Simulation summary

Task: estimate the PBEsol on HSE06 geometries result for the model's 6 Si atoms bonded to two O and two Si in the Si0.75Ge0.25 in a stack of SiO2/strained-Si0.75Ge0.25(001) (in-plane lattice constant of Si) (remark: atoms' shifts narrowly missed their lab check; one small model of the interface; the alloy is an ordered stand-in; the frozen core made Si's shifts 12% too large in test molecules).
Answer: site-averaged Si 2p XPS binding energy shift from the mean peak position inside the Si0.75Ge0.25 (initial-state approximation) 1.00 eV, min. initial-state Si 2p CLS (vs. Si0.75Ge0.25 interior average) 0.77 eV and highest initial-state Si 2p core-level shift with respect to the mean in the Si0.75Ge0.25 interior 1.17 eV

Task: estimate the PBEsol on HSE06 geometries result for the model's 97 Si atoms bonded to four Si in the Si in a stack of Si4O5N2 on Si(001) (remark: atoms' shifts narrowly missed their lab check; one small model of the interface; the frozen core made Si's shifts 12% too large in test molecules).
Answer: avg. initial-state Si 2p CLS vs. mean BE of interior Si -0.03 eV, minimum Si 2p binding energy shift without final-state screening, measured from the average line inside the silicon -0.61 eV and maximum initial-state contribution to the Si 2p binding-energy shift relative to the average line in the Si interior 0.44 eV